epsilon-iron monosilicide, (001) surface plane, 4.4 Å film by PBE (remark: doubtful: it includes the strain energy of another functional's geometry) → surface energy γ 2.4 J/m²
WMoN in P2/m, (110) surface, 7.4 Å film by r2SCAN → surface energy γ 2.5 J/m²
wurtzite gallium nitride in P63mc, hexagonal, (10-10) surface plane, 5.6 Å film by PBE → surface energy γ 1.4 J/m²
Heusler Ni2MnSn in Fm-3m, (110) surface, 6.3 Å film by PBEsol → surface energy γ 1.5 J/m²
Al4CuPt in P4/mmm, tetragonal, (101) surface plane, 6.7 Å film by PET-MAD-S 1.6 (machine-learned potential) → surface energy γ 1.3 J/m²
WC-type tantalum nitride, (11-20) surface plane, 5.9 Å film by LDA (remark: doubtful: it includes the strain energy of another functional's geometry) → surface energy γ 3.8 J/m²
rock-salt titanium nitride, (001) surface plane, 8.5 Å film by PET-MAD-S 1.6 (machine-learned potential) → surface energy γ 1.3 J/m²
NbNiSi in F-43m, cubic, (110) surface plane, 3.9 Å film by PBE (remark: doubtful: it includes the strain energy of another functional's geometry) → surface energy γ 1.9 J/m²
ordered Sc0.5Al0.5N in P3m1, trigonal, (11-20) surface plane, 5.0 Å film by PBE (remark: doubtful: it includes the strain energy of another functional's geometry) → surface energy γ 1.7 J/m²
Ni2TlSe2 in I4/mmm, (101) surface, 11.0 Å film by PBE (remark: doubtful: it includes the strain energy of another functional's geometry) → surface energy γ 0.3 J/m²
Au3In in I4/mmm, tetragonal, (100) surface plane, 6.2 Å film by PBEsol → surface energy γ 1.0 J/m²
rock-salt CsCl in Fm-3m, (001) surface, 6.9 Å film by r2SCAN+D3(BJ) (remark: doubtful: it includes the strain energy of another functional's geometry) → surface energy γ 0.1 J/m²
Al3As2P in I-4m2, tetragonal, (100) surface plane, 10.0 Å film by PBE → surface energy γ 0.8 J/m²
CoNiSbI in P3m1, (11-20) surface, 3.9 Å film by PBEsol → surface energy γ 0.4 J/m²
ordered Sc0.5In0.5N in P4/mmm, tetragonal, (110) surface plane, 4.6 Å film by PBE (remark: doubtful: it includes the strain energy of another functional's geometry) → surface energy γ 0.8 J/m²
B20 NiSi in P213, (001) surface, 11.3 Å film by PET-OMAD-S (machine-learned potential) → surface energy γ 1.0 J/m²
Na3AsS4 in I-43m, (001) surface, 14.0 Å film by PBEsol → surface energy γ 0.3 J/m²
Hg5SSe2Te2 in R3m, rhombohedral, (11-20) surface plane, 8.8 Å film by PBEsol → surface energy γ 0.1 J/m²
MgV2O6 (magnesium metavanadate) in C2/m, monoclinic, (010) surface plane, 6.9 Å film by PBE → surface energy γ 0.4 J/m²
BrCo2P in P-6m2, hexagonal, (11-20) surface plane, 9.6 Å film by MACE-MPA-0 (machine-learned potential) → surface energy γ 0.4 J/m²
AlIn2P2Sb in Imm2, orthorhombic, (100) surface plane, 8.4 Å film by PET-OMat-S (machine-learned potential) → surface energy γ 0.5 J/m²
half-Heusler NiSbSc in F-43m, cubic, (110) surface plane, 8.5 Å film by r2SCAN → surface energy γ 1.5 J/m²
Hf2N2O in C2/c, monoclinic, (001) surface plane, 9.6 Å film by SevenNet-l3i5 (machine-learned potential) → surface energy γ 1.4 J/m²
cristobalite-type germanium dioxide in P41212, tetragonal, (001) surface plane, 5.5 Å film by PBEsol (remark: doubtful: it includes the strain energy of another functional's geometry) → surface energy γ 1.6 J/m²